DFT results

compound  case  functional  remark  quadrupole coupling C_Q of ¹⁷O [MHz]
amorphous InGaZnO4 of low density (5.53 g/cm³)  O atom (bonded to 2 In and 1 Ga; 3.32 Å from the defect) at an O vacancy holding one H (charge -1; as H on metal; the missing O was bonded to 2 In and 1 Ga; nearest metals Ga at 2.0 Å, In at 2.6 Å, In at 2.9 Å, Ga at 2.9 Å and Zn at 3.3 Å)  LAK on r²SCAN geometries  such values missed their lab check; a learned potential made the glass; metals trap two of the electrons, and in HSE06 such forms are almost never as stable as charge +1  4.92